Computed values

With DD-r²SCAN, we obtain for interstitial Ru in diamond cubic Si [Fd-3m] (net spin 1 μB at charge +1 and 2 μB at charge 0) (remark: such values missed their lab check) an E_em for electron capture at q = +1 (vertical, if radiative) of 1.05 eV, a vertical optical ionization energy, electron to the conduction band, initial charge state 0 of 1.10 eV and an optical ionization energy (vertical) for hole detrapping from charge +1 of 0.09 eV.

With DFT (r2SCAN), we obtain for a Fe_i center in monoclinic HfO2 [No. 14] (net magnetization 4 μB (q = +2), 3 μB (q = +1)) (remark: the spin is unsure; a lower electronic state was found; such energies were too low in their lab check) an E_em for electron capture at q = +2 (vertical, if radiative) of 1.18 eV and a vertical optical ionization energy, electron to the conduction band, initial charge state +1 of 2.91 eV.

With hybrid DFT (HSE06), we obtain for a N_i center in m-ZrO2 (total magnetization (μB): 1 for q = +4, 0 for q = +3, metastable minimum for q = +4) (remark: one charge is never the lowest (negative U); such energies were too low in their lab check) an E_em for electron capture at q = +4 (vertical, if radiative) of 3.99 eV.

Calculations on Bi on La's site in hexagonal La2O3 [P-3m1] (net spin 0 μB at charge +2 and 1 μB at charge +1) with DD-r²SCAN (remark: one charge is never the lowest (negative U); the host also self-traps holes; such values missed their lab check) yield a vertical transition energy for radiative hole capture, initial charge state +1 of 0.27 eV and an optical ionization energy (vertical) for hole detrapping from charge +2 of 3.98 eV.

With hybrid DFT (HSE06), we obtain for a manganese-for-yttrium substitution in cubic yttrium oxide (6-coordinate Y site, mean Y–O bond length 2.28 Å, spin-only moments 3 μB (charge +1) and 4 μB (charge 0)) (remark: such energies were too low in their lab check) an E_em for electron capture at q = +1 (vertical, if radiative) of 2.08 eV and a vertical optical ionization energy, electron to the conduction band, initial charge state 0 of 5.22 eV.

With DD-r²SCAN, we obtain for interstitial N in HfZrO4 [Pc] (net spin 0 μB at charge +5 and 1 μB at charge +4, in a metastable form at charge +5) (remark: a lower electronic state was found; one charge is never the lowest (negative U); an unsure charge correction; a lower structure may be missing; such values missed their lab check) an E_em for electron capture at q = +5 (vertical, if radiative) of 4.22 eV.

Calculations on interstitial N in BN [F-43m] (net spin 2 μB at charge +1 and 1 μB at charge 0) with HISS (remark: such values missed their lab check) yield an E_em for electron capture at q = +1 (vertical, if radiative) of 3.78 eV, a vertical optical ionization energy, electron to the conduction band, initial charge state 0 of 5.16 eV, a vertical transition energy for radiative hole capture, initial charge state 0 of 1.49 eV and an optical ionization energy (vertical) for hole detrapping from charge +1 of 2.87 eV.

With DD-r²SCAN, we obtain for the (S_O + v_O) complex in beta-Ga2O3 (3-fold Ga-coordinated O site (mean distance 1.91 Å) and 3-fold Ga-coordinated O site (mean distance 1.91 Å), total magnetic moment 0 μB for q = +2 and 1 μB for q = +1, metastable configuration for q = +2) (remark: one charge is never the lowest (negative U); the host also self-traps holes; such values missed their lab check) a vertical transition energy for radiative hole capture, initial charge state +1 of 2.44 eV.